## Sc$_{6}$As$_{2}$PSe$_{3}$ (space group #12)
r2SCAN results
C$_{44}$: 84.2 GPa
C$_{55}$: 53.8 GPa
C$_{66}$: 50.0 GPa
C$_{15}$: 15.0 GPa
C$_{25}$: -7.2 GPa
C$_{35}$: -5.4 GPa

## RuMn$_{2}$Se$_{4}$ (space group #12)
r2SCAN results
plasma frequency ω$_{p}$: 2.16 eV
r.m.s. Fermi speed: 3.25 ×10⁵ m/s
product of resistivity and mean free path: 38.1 ×10⁻¹⁶ Ω m²
minimum plasma frequency: 1.78 eV
ω$_{p}$,max: 2.49 eV
ρ$_{0λ}$ along the best axis: 30.9 ×10⁻¹⁶ Ω m²